Calculated properties

DFT (r2SCAN) run on CuPt-ordered InP0.5As0.5, +0.5% strain applied along the [0001] axis finished: lowest optical phonon frequency at Γ (imaginary shown as negative) = 49.77 cm^-1